Computed values

Within SevenNet-0 (machine-learned potential), Sc3Ti3FeBiSb [No. 190] is found to have a Voigt–Reuss–Hill shear modulus of 25.42 GPa, an aggregate Young's modulus Y (VRH) of 67.96 GPa, a maximum zone-centre vibrational frequency of the computational cell of 336.7 cm^-1, an energy relative to the P-6 ordering of 2.746 meV atom⁻¹, a Poisson's ratio νH in the Hill approximation of 0.337 and a longitudinal sound velocity vl (polycrystalline) of 4.117 km s⁻¹.

FeCo3B4 [Pm] (-2.25% uniaxial strain along [010], other dimensions held) was studied in PET-OMat-S (machine-learned potential), where its energy relative to the unstrained structure equals 5.724 meV atom⁻¹ and its axial stress under uniaxial loading (tensile positive) equals -10.68 GPa.

Within PET-OMat-S (machine-learned potential), NbPt2Al3 [P4/mmm] (remark: without LO-TO splitting) is found to have a highest phonon wavenumber at q = 0 (without LO–TO splitting) of 325 cm^-1.

Within DFT (PBEsol), FeMn2PtNi4 [No. 47] (remark: not the ground state; doubtful: it relaxed to a cell whose proportions differ from the given one's by over 8%) is found to have a B0 of 193 GPa.

CoCu3 [Pm-3m] was studied in DFT (PBEsol), where its atomic volume equals 11 Å³/atom.

Ti5Co4Cu [No. 123] was studied in DFT (PBEsol), where its atomic volume equals 13 Å³/atom.

Within r2SCAN meta-GGA, Ca2MnS3 [No. 164] (remark: not the ground state) is found to have a B0 of 69 GPa.

Within HSE06 hybrid DFT, CaAl2Bi2 [No. 194] is found to have a formation enthalpy of -0.3 eV/atom.

VHfCN [No. 160] (-1.5% strain applied along the [1-100] axis) was studied in PET-MAD-S 1.6 (machine-learned potential), where its atomic volume equals 10 Å³/atom.

Ta3Co4Ag [P3m1] was studied in DFT (PBEsol), where its calculated electronic band gap equals 0.0 eV.

Within SevenNet-l3i5 (machine-learned potential), SnIrF6 [No. 148] is found to have a lowest optical-branch frequency at the BZ center (negative for an imaginary mode) of 71.72 cm^-1.

Sr3Zn [No. 123] was studied in PET-MAD-S 1.6 (machine-learned potential), where its atomic volume equals 42 Å³/atom.